DFT results

Q: What does r²SCAN give for N substituting for O (next to 4 Lu) in Lu2Ir2O7 in Fd-3m (1 in 28)?
A: The ΔE_sub is 5.0 eV.

Task: estimate the OFR2 result for Ta substituting for Zr in ZrTiSn in P4/nmm, No. 129 (1-in-8 replacement) (remark: doubtful: it includes the strain energy of another functional's geometry).
Answer: ΔE_sub 1.5 eV

Q: What does OFR2 give for Sc substituting for Zr in ZrS in P4/nmm, No. 129 (1-in-16 replacement)?
A: The ΔE_sub is -0.7 eV.

Task: estimate the r²SCAN result for Ge substituting for Ga in NbPt9Ga2 in P4/mmm (1 in 4).
Answer: ΔE_sub 0.9 eV

Q: What does HSE06 give for Pd substituting for Ir in Y5Ir2 in P-1 (1 in 8)?
A: The ΔE_sub is 0.3 eV.

Q: What does LDA give for Ga substituting for In in α′-Ag3In in Pm-3m (1 in 8) (remark: doubtful: it includes the strain energy of another functional's geometry)?
A: The ΔE_sub is 0.2 eV.

Task: estimate the SevenNet-0 (machine-learned potential) result for S substituting for P in Ti2PBi in P63/mmc (1 in 8).
Answer: ΔE_sub -0.5 eV

Task: estimate the r2SCAN+D3(BJ)-ATM result for W substituting for Au in δ-AuSn in P6_3/mmc, No. 194 (1-in-16 replacement).
Answer: ΔE_sub 2.5 eV

Q: What does PBEsol give for Os substituting for Fe in Sc3FeC3 in Cmcm (1 in 4) (remark: doubtful)?
A: The ΔE_sub is -0.1 eV.

Task: estimate the HSE06 result for I substituting for Se (site 2 of 4) in KAsSe2 in Cc (1 in 16) (remark: doubtful: it includes the strain energy of another functional's geometry).
Answer: ΔE_sub 0.8 eV

Task: estimate the PBEsol result for Sr substituting for La in LaPt2Ag3 in P6/mmm, No. 191 (1-in-6 replacement).
Answer: ΔE_sub 0.8 eV

Q: What does BEEF-vdW give for Zr substituting for Ta in Ta2NbB6 in P-31m (1 in 6)?
A: The ΔE_sub is -1.1 eV.